Computed values

Calculations on RuNi2Si6 in No. 71 with RPBE (remark: doubtful: it includes the strain energy of another functional's geometry) yield a heat of formation of -0.30 eV/atom.
With PET-OMat-S+D3(BJ) (machine-learned potential), we obtain for W2MoS6 in No. 8 a heat of formation of -0.97 eV/atom.
With DFT-r2SCAN, we obtain for MnFe2 in No. 164 (remark: doubtful: it includes the strain energy of another functional's geometry) a heat of formation of 0.24 eV/atom.
Calculations on ReSTe in No. 160 with DFT-PBEsol (remark: doubtful: it includes the strain energy of another functional's geometry) yield a heat of formation of -0.09 eV/atom.
Calculations on tetragonal CaTiO3 in I4/mcm with DFT-PBEsol yield a heat of formation of -3.27 eV/atom. In the lab, CaTiO3 (Pnma) shows a formation enthalpy of -1660.6 kJ/mol (298 K).
With r2SCAN+D3(BJ), we obtain for a sheet of TiPt2S2Se4 in Cm (1 layer) a heat of formation of -0.64 eV/atom.
Calculations on B1 lead telluride with DFT (LDA) (remark: doubtful: it includes the strain energy of another functional's geometry) yield a heat of formation of -0.36 eV/atom. Experimentally, it has a formation enthalpy of -70.71 kJ/mol, or -0.3664 eV/atom.
With DFT (LDA), we obtain for CoNiSi4 in No. 129 a heat of formation of -0.48 eV/atom.
With r2SCAN+D4, we obtain for C-type gadolinium oxide (remark: doubtful: it includes the strain energy of another functional's geometry) a heat of formation of -3.77 eV/atom. When it is measured, the formation enthalpy is -1819.6 kJ/mol (298.15 K).
Calculations on Cu2Sb-type manganese aluminum germanide with DFT (LDA) (remark: doubtful: it includes the strain energy of another functional's geometry) yield a heat of formation of -0.20 eV/atom.
Calculations on a two-dimensional crystal of PtS2 (platinum disulfide) in No. 164 (1 layer) with r2SCAN+rVV10 (remark: doubtful: it includes the strain energy of another functional's geometry) yield a heat of formation of -0.44 eV/atom.
With DFT-PBE, we obtain for ordered Mg0.25Zn0.25Hg0.5Te in No. 82 (remark: doubtful: it includes the strain energy of another functional's geometry) a heat of formation of -0.39 eV/atom.
With DFT-PBEsol, we obtain for Pb2Si4C5Ge in No. 8 (remark: doubtful: a reported test of magnetic order or of stability may not show what is said of it) a heat of formation of 0.53 eV/atom.
Calculations on ordered Sn0.5Ge0.25Si0.25 in No. 12 with PET-OMAD-S (machine-learned potential) yield a heat of formation of 0.10 eV/atom.
With DFT (LDA), we obtain for ordered W0.5Mo0.5SSe in No. 8 (remark: doubtful: it includes the strain energy of another functional's geometry) a heat of formation of -0.88 eV/atom.
With DFT-PBEsol, we obtain for Ba4Ti2PtO10 in No. 64 a heat of formation of -2.73 eV/atom.